Simulation summary

Compound	Space group	System	Functional	Remark	Result
As2 Mg2 P1 Sb1 Sn2	P1	1:1 superlattice	HSE06	-	volume 28 Å³ per atom
Ag1 Cu2 Na1 S6 Zr2	C2/m	2:2 superlattice	PBEsol	doubtful	mean electron mass 0.53 electron masses
Pd3 Pt3 Ti2	R-3m	1:1 superlattice	MS-B86bl	doubtful: it includes the strain energy of another functional's geometry	energy of formation -0.9 eV per atom
Am2O2BrCl	P4mm	1 + 1 superlattice	TM	-	net moment 2.0 μB per atom
Nb1 S1 Se1	R3m	2:2 superlattice	r²SCAN+D3(BJ)	-	density 5.465 g/cm³; mean distance to the nearest neighbour 2.535 Å; lattice constant a 3.393 Å; lattice constant c 37.30 Å; mean distance from Se to its 3 nearest neighbours 2.585 Å; mean distance from S to its 3 nearest neighbours 2.487 Å
CdTiAlGa	Pmmm	1 + 1 superlattice	LDA	-	density of states within about 0.4 eV of the Fermi level 0.402 states/eV per atom; shear modulus (Hill average) 69.08 GPa; Young's modulus (Hill average) 172.7 GPa; Poisson's ratio (Hill average) 0.250; longitudinal speed of sound in a polycrystal 5.562 km/s; transverse speed of sound in a polycrystal 3.212 km/s
Co1 Sc1 Zn1	Imma	-	MGGAC	-	theoretical band gap 0.0 eV
As1 In3 Sb2	F222	-	HSE06	-	volume 26 Å³ per atom